Computed values

Calculations on the point defect Te_Se (site 4 of 4) in monoclinic BaGe3Se4 (Pm) (1 out of 16) with HSE06 (remark: doubtful: the cells may differ in a second way, such as a distortion that only some of them made, so their differences needn't come from the stated change) yield a calculated widest gap near the Fermi level of 1.036 eV and a calculated gap between filled and empty levels of 1.036 eV.
With HSE06, we obtain for an orthorhombic Ti6CO2(001) slab (Pnnm) (13.3 Å thin film) (remark: doubtful: it includes the strain energy of another functional's geometry) a surface energy of 2.00 J/m².
Calculations on a tetragonal HfZrTi2N4(110) slab (P4mm) (4.4 Å thin film) with MS-B86bl yield a work function of 2.51 eV.
With r2SCAN+rVV10, we obtain for Fe5CoPdPt3 (Pmm2) (remark: doubtful: it includes the strain energy of another functional's geometry) an energy of mixing from Fe5CoPt4 and Fe5CoPd4 in the Pmmm structure of -5.203 meV/atom.